We ran HSE on intermetallic LuIrAl (P-62m) and found that its density of states N(E) averaged over approximately E_F ± 0.4 eV is 0.470 states/eV per atom.
We ran rev-vdW-DF2 on the strontium zirconium aluminum oxide Sr3ZrAl2O9 (P-3m1) and found that its density of states N(E) averaged over approximately E_F ± 0.4 eV is 0.542 states/eV per atom.
When a neutral copper antisite on the manganese site in intermetallic MnCu4In (P63mc) (calculated in a cell of 36 atoms) is calculated with GGA-PBEsol, the density of states N(E) averaged over approximately E_F ± 0.4 eV is 0.374 states/eV per atom, the spin polarization near the Fermi level is -3.31 %, the net spin magnetic moment per cell is 19.97 μB and the largest on-site spin moment is 3.916 μB.
We ran HSE12s on germanium substituting for cobalt in Heusler MnCo2Si (substituted fraction x = 1/16) and found that its density of states N(E) averaged over approximately E_F ± 0.4 eV is 0.343 states/eV per atom, its spin polarization near the Fermi level is -31.90 %, its net spin magnetic moment per cell is 49.25 μB and its largest on-site spin moment is 3.787 μB.
When gallium substituting for zinc in intermetallic UNi4Zn (F-43m) (substituted fraction x = 1/4) is calculated with r²SCAN, the density of states N(E) averaged over approximately E_F ± 0.4 eV is 1.330 states/eV per atom.
We ran r²SCAN on the strontium scandium titanium oxide Sr2ScTiO6 (Fm-3m) and found that its density of states N(E) averaged over approximately E_F ± 0.4 eV is 0.532 states/eV per atom, its shear modulus (VRH average) is 90.61 GPa, its Young's modulus E in the Hill approximation is 228.4 GPa, its single-crystal elastic constant C11 is 313.8 GPa, its single-crystal elastic constant C12 is 81.25 GPa and its single-crystal elastic constant C44 is 76.63 GPa.
When the tantalum tungsten molybdenum nitride Ta2WMo5N8 (P3m1) is calculated with optB88-vdW, the density of states N(E) averaged over approximately E_F ± 0.4 eV is 0.370 states/eV per atom.
We ran HSE on nickel substituting for platinum in intermetallic MgScPtCu (F-43m) (substituted fraction x = 1/8) and found that its density of states N(E) averaged over approximately E_F ± 0.4 eV is 0.477 states/eV per atom.